## hexagonal barium bromide [P-62m, #189]
r2SCAN+rVV10 results
heat capacity per unit mass at constant volume and 298 K: 0.248 J/g·K

## SrCuTeF [P4/nmm, #129], holes
HSE06 + SOC results
Seebeck coefficient at 300 K and a carrier concentration of 1e+18 cm⁻³: 485 uV/K
Seebeck coefficient at 300 K and a carrier concentration of 1e+19 cm⁻³: 288 uV/K
Seebeck coefficient at 300 K and a carrier concentration of 1e+20 cm⁻³: 105 uV/K
Seebeck coefficient at 300 K and a carrier concentration of 1e+21 cm⁻³: 41 uV/K

## Ga2SnTe [I-42d, #122]
r2SCAN+rVV10 results
rms displacement of Ga along c at 298 K: 0.122 Å
root mean square atomic displacement (Ga, ⊥ c, 298 K): 0.122 Å
rms displacement of Sn along c at 298 K: 0.116 Å
root mean square atomic displacement (Sn, ⊥ c, 298 K): 0.115 Å
rms displacement of Te along c at 298 K: 0.107 Å
root mean square atomic displacement (Te, ⊥ c, 298 K): 0.109 Å

## chalcopyrite LiInSe2 [I-42d]
r2SCAN+rVV10 results
average on-site IFC (Li): 46 N/m
average on-site IFC (In): 146 N/m
average on-site IFC (Se): 113 N/m